Simulation summary

According to vdW-DF-C09, La2SiGe [P21/m] (remark: doubtful: it includes the strain energy of another functional's geometry) has an energy of mixing from LaGe and LaSi in the Cmcm structure of 8.601 meV/atom.